Calculated properties

formula & space group & functional & RPA correction to the DFT formation energy [eV per atom] \\
\hline
ordered Ag2Te0.5S2.5 & I4/m, no. 87 & derived from VASP (r2SCAN) and from the RPA on formation and cohesion (on r2SCAN's orbitals) & 0.092 \\
Ti3Zn2 & I4/mmm, no. 139 & derived from VASP (r2SCAN) and from the RPA on formation and cohesion (on r2SCAN's orbitals) & 0.054 \\
InTi4N3 & P63/mmc, no. 194 & derived from VASP (r2SCAN) and from the RPA on formation and cohesion (on r2SCAN's orbitals) & 0.148 \\
SrRuSi & P4/nmm, no. 129 & derived from VASP (r2SCAN) and from the RPA on formation and cohesion (on r2SCAN's orbitals) & 0.12 \\
K2HfF6 & Fm-3m, no. 225 & derived from our DFT code (r2SCAN) and from the RPA on formation and cohesion (on r2SCAN's orbitals) & 0.091 \\
MgIn2GeN4 & Pc, no. 7 & derived from our DFT code (r2SCAN) and from the RPA on formation and cohesion (on r2SCAN's orbitals) & 0.035 \\
Y5AlSe4 & I4/m, no. 87 & derived from our DFT code (r2SCAN) and from the RPA on formation and cohesion (on r2SCAN's orbitals) & 0.014 \\
Sr2GaTaO6 & I4/m, no. 87 & derived from our DFT code (r2SCAN) and from the RPA on formation and cohesion (on r2SCAN's orbitals) & -0.009 \\
Na5Hf2F13 & C2/m & derived from our DFT code (r2SCAN) and from the RPA on formation and cohesion (on r2SCAN's orbitals) & 0.066 \\
cubic perovskite BaNbO3 & Pm-3m & derived from our DFT code (r2SCAN) and from the RPA on formation and cohesion (on r2SCAN's orbitals) & 0.056 \\
Ca3Pt4Ge4 & Immm, no. 71 & derived from our DFT code (r2SCAN) and from the RPA on formation and cohesion (on r2SCAN's orbitals) & 0.104 \\